Simulation summary

Task: estimate the r2SCAN+rVV10 result for a free-standing (111) film of 10 cation layers cut from polar orthorhombic (Pca21) HfO2 (polar axis c, bare) (remark: not checked against measurements).
Answer: mean bond length in cation layer 7 (counted from the polarization's positive face) 2.123 Å, mean bond length in cation layer 8 (counted from the polarization's positive face) 2.122 Å, mean bond length in cation layer 9 (counted from the polarization's positive face) 2.124 Å and mean bond length in cation layer 10 (counted from the polarization's positive face) 2.106 Å

Task: estimate the CCSD(T)//ωB97X-D3(BJ) result for the gas-phase dissociative ionization e⁻ + ZnCpMe → ZnMe⁺ + Cp + 2 e⁻ (remark: not checked against measurements).
Answer: thermochemical threshold energy at 0 K 10.63 eV